Calculated properties

## Pt3SO3 (R-3c)
SevenNet-l3i5 (machine-learned potential) results
bulk modulus B: 164 GPa

## tetragonal VCr5Pd2 (P-4m2)
DFT-PBEsol results
E_f: 0.14 eV per atom

## orthorhombic YNbN2 (Pnma), (010) facet, film thickness 8.1 Å
DFT (LDA) results
DOS near EF (about ±0.2 eV): 0.428 states/eV per atom

## triclinic MgLiCuSiSTe3 (P1)
DFT-PBEsol results
E_f: -0.53 eV per atom

## rhombohedral IrCo (R-3m), (10-11) facet, film thickness 9.1 Å
DFT (LDA) results
calculated E_gap: 0.00 eV

## hexagonal SrNiO3 (P63mc)
SOGGA results
mean high-frequency relative permittivity: 6.311
long-wavelength index of refraction (isotropic average): 2.512

## Zn2GaNO2 (Cmc21), Ge substituting for Ga, 1 in 6
DFT-HSE06 results
calculated largest spacing between adjacent energy levels near the Fermi level: 2.365 eV
calculated energy separation between the highest filled and lowest empty states: 0.000 eV

## monoclinic Pt2CuAgBi4 (P2/m)
DFT-r2SCAN results
volume: 23.5 A^3/atom

## 1T-VSe2 (P-3m1), I substituting for Se, 1 in 18
N12 results
remark: doubtful: it includes the strain energy of another functional's geometry
substitution energy: -0.10 eV

## phenacite-type Ge3N4
DFT-HSE06 results
calculated largest spacing between adjacent energy levels near the Fermi level: 3.712 eV
calculated energy separation between the highest filled and lowest empty states: 3.712 eV

## monoclinic Pd6SnBi2 (Cm), Al_{Sn} defect, substitution level 1/4
MACE-MPA-0 (machine-learned potential) results
substitution energy: -0.50 eV

## InGa4AsSb4 (Imm2), (100) surface, 8.7 Å film
r²SCAN+SOC results
remark: doubtful: it includes the strain energy of another functional's geometry
E_surf: 0.55 J/m^2

## Al2S2Se (I41md)
WC results
volume: 24.1 A^3/atom

## monoclinic GdO2 (C2/m)
LDA+U+SOC results
magnetic moment: 2.32 μB per atom

## K2AcBiSe4 (P2/m), Ba substituting for Ac, 1 in 4
PET-OMat-S (machine-learned potential) results
substitution energy: 1.57 eV

## tetragonal HfCuSi2 (P4/nmm)
DFT-r2SCAN results
a: 3.663 Å
unit cell dimension c: 8.976 Å
theoretical density: 8.224 g cm⁻³
mean NN distance: 2.523 Å
smallest interatomic separation: 2.388 Å
measured: a = 3.732, c = 8.99 Å (AsCuSiZr type, X-ray diffraction)

## tetragonal Sc8FeRu3Pd4 (I4/mmm)
DFT-r2SCAN results
theoretical density: 7.032 g cm⁻³
mean NN distance: 2.768 Å
a: 6.497 Å
unit cell dimension c: 12.80 Å
mean interatomic distance between ruthenium and its 8 nearest neighbouring atoms: 2.758 Å
mean interatomic distance between iron and its 8 nearest neighbouring atoms: 2.739 Å

## BaCaRh2Ge2 (P4mm), neutral Ge-on-Rh antisite, 24-atom cell, from the pure elements
DFT-r2SCAN results
E_f: 2.26 eV

## hexagonal BaZnSn (P63/mmc), (11-20) facet, film thickness 9.3 Å
DFT-r2SCAN results
calculated minimum direct band gap: 0.284 eV

## tetragonal Th2Pd2In (P4/mbm), Mg_{In} defect, substitution level 1/6
DFT-PBEsol results
substitution energy: 0.67 eV

## tetragonal MnFeCo2Ni4 (P4/mmm), Ag_{Co} defect (next to 4 Mn and 8 Ni), substitution level 1/8
DFT-r2SCAN results
remark: doubtful: the run may have ended in a false, metastable or unconverged electronic or spin state
DOS near EF (about ±0.4 eV): 0.619 states/eV per atom
net magnetic moment of the simulation cell (spin only): 49.36 μB

## monoclinic HfZrPtSe6 (Cm), Cr_{Pt} defect, 25% Cr substitution
rVV10 results
remark: doubtful: the moment doesn't fit the electron count, so bands are partly filled on this k-mesh
calculated largest spacing between adjacent energy levels near the Fermi level: 0.507 eV
calculated energy separation between the highest filled and lowest empty states: 0.000 eV

## orthorhombic Rb2RhCo2S4 (Fmmm), (110) facet, film thickness 7.4 Å
DFT-r2SCAN results
mean NN distance: 2.436 Å
distance between the top and bottom atomic planes of the slab: 6.492 Å
smallest interatomic separation: 2.117 Å

## Bi2As2Se4TeS (P2/m)
rev-vdW-DF2 results
theoretical density: 6.523 g cm⁻³
mean NN distance: 2.692 Å
a: 6.961 Å
unit cell dimension b: 3.999 Å
unit cell dimension c: 19.26 Å
∠(a, c) of the conventional cell: 97.83 degrees